In3Pd2Sc3 in No. 189, (10-10) surface, d_slab = 12.8 Å
functional: r²SCAN
work function: 3.62 eV

Sr3Al2Sn2 in Immm, (100) surface, 8.9 Å film
functional: GGA-PBEsol
work function: 3.39 eV